Calculated properties

RhOSe (F-43m, no. 216) / r2SCAN+rVV10 / enthalpy of formation: -0.5 eV/atom
W4Tc (P42/mmc) / r2SCAN / enthalpy of formation: 0.1 eV/atom
La2AgIn (Fm-3m) / r2SCAN / enthalpy of formation: -0.5 eV/atom
TiAlAs2 (P3m1) / r2SCAN+rVV10 / enthalpy of formation: -0.8 eV/atom
ZrSn2 (Cmcm, no. 63) / r2SCAN / enthalpy of formation: -0.4 eV/atom
NbGe3 (P-1, no. 2) / r2SCAN / enthalpy of formation: -0.1 eV/atom
YScMnNiIr (Pnma) / r2SCAN / enthalpy of formation: -0.6 eV/atom
CsLaGe (Pnma, no. 62) / r2SCAN / enthalpy of formation: -0.4 eV/atom
Rb2ZnCr2Se4 (P42/nnm, no. 134) / r2SCAN+rVV10 / enthalpy of formation: -0.9 eV/atom
BaSn2O5 (I-4m2) / r2SCAN / enthalpy of formation: -2.2 eV/atom
Ti6Mn5Ir (Immm, no. 71) / r2SCAN / enthalpy of formation: -0.3 eV/atom
LaZnO2 (C2/m) / r2SCAN / enthalpy of formation: -2.6 eV/atom